| Crystal | Case | Theory | Remark | Result |
|---|---|---|---|---|
| hydroxylated α-cristobalite SiO2(101) (single silanols, 4.9 OH/nm²) | band of the bend of OH bonded to Si (mixed with the Si-O stretch of OH bonded to Si; one mode per cell) at the reacting site before the step O-HfBr3* + H2S → O-HfBr2(SH)* + HBr (earlier: HfBr4 binds at O-H and loses Br as HBr), 1.6 nm² cell | PBEsol | such values missed their lab check in r2SCAN+rVV10 | vibrational frequency in the harmonic approximation 900 cm⁻¹ |
| hydroxylated monoclinic HfO2(-111), with 2.3 terminal OH and 2.3 bridging OH per nm² | band of the bend of OH bonded to two Hf (the highest in wavenumber of 3 such; one mode per cell) at the reacting site after the step O-H* + HfBr4 → O-HfBr3* + HBr, 1.3 nm² cell | rev-vdW-DF2 | such values missed their lab check in r2SCAN+rVV10; the product may have lower forms | vibrational frequency in the harmonic approximation 1080 cm⁻¹ |
| (2×1)-reconstructed Si(100) surface with each dimer atom capped by a single H | band of the bend of SiH bonded to three Si (8 modes per cell) at the reacting site before the step Si-H* + Mo(NtBu)2(NMe2)2 → Si-Mo(NtBu)2(NMe2)* + HNMe2, 1.2 nm² cell | PBEsol | - | intensity-weighted average harmonic wavenumber 584 cm⁻¹ |